Calculations on a Zn atom (bonded to 4 O; 3.41 Å from the defect) at an O vacancy (charge +2; the missing O was bonded to 1 In, 1 Ga and 1 Zn; nearest metals In at 1.8 Å, Zn at 2.1 Å, Ga at 2.5 Å, Zn at 2.8 Å and Zn at 3.1 Å) in low-density amorphous InGaZnO4 (5.24 g/cm³) with LAK on r2SCAN geometries (remark: such values missed their lab check; a learned potential made the glass; includes a lasting rearrangement of the glass) yield a quadrupole coupling C_Q of ⁶⁷Zn of 41.8 MHz.